Simulation summary

P substituting for As in BaCuAs [I41md] (1 in 10) was studied in PET-OMAD-S (machine-learned potential), where its substitution energy E_sub equals 0.00 eV.

A Sn atom occupying an As lattice site (next to 2 Hf and 4 La) in HfLa4As5 [I4] (1 in every 15 substituted) was studied in PET-MAD-S 1.6 (machine-learned potential), where its substitution energy E_sub equals 2.48 eV.

A Se atom occupying an As lattice site in BaGe2As2 [P4_2mc] (1 in every 16 substituted) was studied in optPBE-vdW (remark: doubtful: it includes the strain energy of another functional's geometry), where its substitution energy E_sub equals -0.34 eV.

In substituting for Sn in Hf2SnS3Se3 [P3m1] (1 in 4) was studied in LDA (remark: doubtful: it includes the strain energy of another functional's geometry), where its substitution energy E_sub equals 0.49 eV.